Calculated properties

r2SCAN on HSE06 geometries run on 4H-silicon carbide, Fe at an interstitial site (Fe_i), 4H polytype, charge +1, spin 3/2, about C3v symmetry, nucleus: Si with 4 C at 1.86 to 1.88 Å, 3.93 Å from the atom with the most spin, mean of 3 alike (remark: the isotropic part lacks core polarization) finished: isotropic hyperfine constant a(²⁹Si) = -12.5 MHz, anisotropic ²⁹Si hyperfine constant b (A∥ = a + 2b) = -1.37 MHz
DD-PBE0 on HSE06 geometries run on silicon (Si), Zn–Al complex (Zn_Si–Al_Si), charge 0, spin 1/2, about Cs symmetry, nucleus: Si with 4 Si at 2.35 to 2.36 Å, 2.35 Å from the atom with the most spin, mean of 2 alike (remark: the cell is far too small for this state; the isotropic part lacks core polarization) finished: isotropic hyperfine constant a(²⁹Si) = -0.41 MHz, anisotropic ²⁹Si hyperfine constant b (A∥ = a + 2b) = -3.44 MHz
DD-PBE0 on HSE06 geometries run on zinc-blende SiGe, native Si interstitial (Si_i), an ordered alloy, charge -1, spin 1/2, about C1 symmetry, nucleus: Si with 4 Ge at 2.38 to 2.40 Å, 5.17 Å from the atom with the most spin, the lower in isotropic coupling's size of 2 such (remark: the state is in doubt; probably depends on the cell's size; the isotropic part lacks core polarization) finished: isotropic hyperfine constant a(²⁹Si) = -41.1 MHz, anisotropic ²⁹Si hyperfine constant b (A∥ = a + 2b) = -0.51 MHz
r2SCAN on HSE06 geometries run on monoclinic zirconium dioxide, substitutional Si on the Zr site (Si_Zr), charge +1, spin 1/2, about C1 symmetry, nucleus: Si with 4 O at 1.62 to 1.70 Å, part of the defect, 3.35 Å from the atom with the most spin (remark: the isotropic part lacks core polarization) finished: isotropic hyperfine constant a(²⁹Si) = 1.12 MHz, anisotropic ²⁹Si hyperfine constant b (A∥ = a + 2b) = -0.39 MHz